Calculated properties

crystal  space group  case  theory  remark  result
rhombohedral Mg$_2$ScSbO$_6$  R3  electrons as charge carriers  HSE06+SOC  -  S (300 K, doping 1e+18 cm⁻³) -400 μV/K; S (300 K, doping 1e+19 cm⁻³) -210 μV/K; S (300 K, doping 1e+20 cm⁻³) -67 μV/K; S (300 K, doping 1e+21 cm⁻³) -47 μV/K
tetragonal Ba$_3$Sc$_2$O$_5$Se  P4/mmm  at a temperature of 300 K  DFT (r2SCAN)  -  median speed of the phonons responsible for heat conduction along the hardest heat-flow direction 1.8 km s⁻¹; median relaxation time of heat-carrying phonons along the lowest-κ direction 15 ps
tetragonal ordered ZnTe$_{0.2}$Se$_{0.8}$  I$\bar{4}$m2  at a temperature of 600 K  DFT (r2SCAN)  -  single-grain lattice thermal conductivity κ$_l$ (a axis, 100 nm grain) 3.5 W/m-K; b-axis lattice thermal conductivity of a single 100 nm grain 3.5 W/m-K; single-grain lattice thermal conductivity κ$_l$ (c axis, 100 nm grain) 2.2 W/m-K
La4Zr3O12  P-1  -  DFT (r2SCAN)  -  mean force-constant self-term for La 212 N/m; mean force-constant self-term for Zr 325 N/m; mean force-constant self-term for O 158 N/m
orthorhombic silicon dioxide  Cmc2$_1$  hole carriers  r2SCAN+SOC  The holes are so heavy that they may hop rather than move in bands, which the calculation assumes  S (300 K, doping 1e+18 cm⁻³) 708 μV/K; S (300 K, doping 1e+19 cm⁻³) 509 μV/K; S (300 K, doping 1e+20 cm⁻³) 312 μV/K; S (300 K, doping 1e+21 cm⁻³) 127 μV/K
rhombohedral YInSe$_2$  R$\bar{3}$m  -  r2SCAN+rVV10 and r2SCAN  -  centre of the most intense infrared absorption band 150 cm⁻¹; maximum IR mode intensity 785 km/mol; total infrared intensity 1333 km/mol; ω$_{LO}$,max 230 cm⁻¹
orthorhombic Pr$_2$SiO$_4$Te  -  -  DFT (r2SCAN)  -  square root of the a-axis mean-square displacement of O at 298 K 0.079 Å; rms displacement of O along the b axis at 298 K 0.082 Å; O c-axis RMS displacement at 298 K 0.080 Å; square root of the a-axis mean-square displacement of Te at 298 K 0.075 Å; rms displacement of Te along the b axis at 298 K 0.097 Å; Te c-axis RMS displacement at 298 K 0.087 Å
Zn2AlCr3S8  R-3m  -  DFT (r2SCAN)  -  shortest Zn–S bond length 2.33 Å; shortest Al–S bond length 2.41 Å; shortest Cr–S bond length 2.41 Å
monoclinic Gd$_3$(BO$_3$)$_2$F$_3$  C2/c  -  r2SCAN and HSE06  -  ω$_{LO}$,max 1402 cm⁻¹
hexagonal Ca$_7$H$_{12}$Cl$_2$  P$\bar{6}$  -  hybrid DFT (HSE06)  -  ion-clamped dielectric constant 3.86; refractive index 1.97; birefringence Δn 0.022; reflectivity below the band gap 0.106; electronic contribution to the polarizability 32.0 Å³ per formula unit
triclinic Fe$_{14}$O$_{15}$  P$\bar{1}$  -  r2SCAN+U  -  square root of the a-axis mean-square displacement of Fe at 298 K 0.074 Å; rms displacement of Fe along the b axis at 298 K 0.073 Å; Fe c-axis RMS displacement at 298 K 0.074 Å; square root of the a-axis mean-square displacement of O at 298 K 0.077 Å; rms displacement of O along the b axis at 298 K 0.076 Å; O c-axis RMS displacement at 298 K 0.077 Å
trigonal ordered Mg$_{0.5}$Hg$_{0.5}$Se  P3m1  hole carriers  r2SCAN+SOC  The undoped crystal's own electrons and holes change the coefficient by 10 μV/K or more up to 10¹⁸ per cm³ at 600 K and up to 10¹⁹ at 900 K, and the second set's often at heavier doping and lower temperature too. Those values, of which some even have their sign reversed, hang on the gap, and on giving electrons and holes the same relaxation time. r2SCAN usually makes a gap too narrow. HSE06 gives these bands a gap of 1.03 eV  S (600 K, doping 1e+18 cm⁻³) 597 μV/K; S (600 K, doping 1e+19 cm⁻³) 415 μV/K; S (600 K, doping 1e+20 cm⁻³) 234 μV/K; S (600 K, doping 1e+21 cm⁻³) 91 μV/K
hexagonal lanthanum(III) chloride  -  at a temperature of 600 K  r2SCAN+rVV10  -  phonon thermal conductivity along the a axis 1.2 W/m-K; κ$_L$ along b 1.2 W/m-K; phonon thermal conductivity parallel to c 1.9 W/m-K
CsNiBr3  P63/mmc  at 300 K  r2SCAN+U+rVV10  -  median speed of the phonons responsible for heat conduction along the hardest heat-flow direction 1.1 km s⁻¹; median relaxation time of heat-carrying phonons along the lowest-κ direction 7.9 ps
Zr4O5N2  I4cm  -  DFT (r2SCAN)  signs depend on the cell's orientation  piezoelectric matrix element e$_{15}$ (stress-charge form) 0.21 C/m2; piezoelectric matrix element e$_{31}$ (stress-charge form) 0.11 C/m2; piezoelectric matrix element e$_{33}$ (stress-charge form) -0.01 C/m2
Cu(NO3)2  Pmn21  -  r2SCAN and HSE06  -  highest longitudinal piezoelectric constant e 0.17 C/m2; max. longitudinal piezo coefficient d 4.9 pC/N; maximum shear piezoelectric coefficient d 8.4 pC/N; hydrostatic piezoelectric strain coefficient (magnitude) 5.3 pC/N; maximum longitudinal piezoelectric voltage coefficient g$_{33}$* 132 mV m/N; largest squared electromechanical coupling coefficient for thickness vibration 2.1 %